Computed values

LDA gives In2S4Sc [Imma] (shear strain of +1.5% between the [100] and [001] directions) a theoretical band gap of 0.00 eV. LDA gives AlH6LiRb2 [Fm-3m] a theoretical band gap of 2.02 eV. LDA predicts that CaRb2S4Zn2 [C2/m] has a volume per atom of 23.3 Å³ per atom. r²SCAN gives Au2BiLaS4 [P2/m] an average distance from the Au site to its 6 nearest neighbors of 2.896 Å. PBEsol gives TiAu4 [I4/m] (+3% uniaxial strain along [110]) a density of states within about 0.2 eV of the Fermi energy of 0.580 states/eV per atom, an energy relative to the unstrained structure of 4.336 meV per atom and a uniaxial tensile stress (negative in compression) of 2.700 GPa. r²SCAN predicts that AuSr2Zn [P21/m] (lattice parameters set to Sr2RhZn values) has an avg. NN distance rNN of 2.934 Å and an average distance from the Au site to its 2 nearest neighbors of 2.638 Å. PBEsol predicts that B4CoFe2Ni [Cm] (remark: doubtful: it relaxed to a cell whose proportions differ from the given one's by over 8%) has a net spin moment of 0.16 μB/atom. r²SCAN predicts that BaPtPb3 [I4mm] has a C44 of 14.98 GPa, a Poisson's ratio (Voigt–Reuss–Hill average) of 0.365, a polycrystalline longitudinal sound velocity of 2.707 km s⁻¹, a vt (polycrystal) of 1.248 km s⁻¹ and a Debye temperature (elastic) of 134.7 K. rev-vdW-DF2 predicts that CCl2F3I [Cmce] (+2.4% strain applied along the [001] axis) has an average electron effective mass of 2.96 m_0. r²SCAN predicts that O30W6Zr7 [P3] has a density of states within about 0.4 eV of the Fermi energy of 0.191 states/eV per atom. r²SCAN predicts that Na6CdSn2 [C2/m] (-3% biaxial strain in the (100) plane) has a unit cell dimension a of 10.41 Å, a cell length b of 5.292 Å, a length of lattice vector c of 9.074 Å, a density of 3.257 g/cm3, an avg. NN distance rNN of 3.002 Å and a minimum first-shell distance around Na of 3.101 Å. In the lab, unstrained Al4C3 (R-3m) shows a band gap of 3.0 eV (approximate value). r²SCAN gives rhombohedral Al4C3 [R-3m] (shear strain of +3.6% between the [1-100] and [11-20] directions) a theoretical band gap of 1.36 eV. HSE06 predicts that K2RuCl6 [P-3m1] has a net spin moment of 0.22 μB/atom. PBEsol gives Mg5HgSTe5 [Pmm2] a formation energy of -0.78 eV atom⁻¹. SCAN gives 2H-MoTe2 (remark: doubtful) a direction-averaged hole mass mh (harmonic mean) of 1.419 m_0. PBEsol gives S2Sc4Te [Cmcm] ((010) biaxial strain, ε = +1.5%) a volume per atom of 19.9 Å³ per atom.